Task: estimate the HSE06 result for Sn2OF2 (space group C2/m, monoclinic) (+0.8% biaxial strain parallel to (100)) (remark: doubtful: the cell may not be fully relaxed).
Answer: calculated band-gap energy 3.3 eV